{"formula": "(001)-oriented CuWO₄ surface", "sg": "No. 14", "case": "thickness t = 7.9 Å", "xc": "HSE06", "remark": "not the ground state", "ionization potential [eV]": 8.06}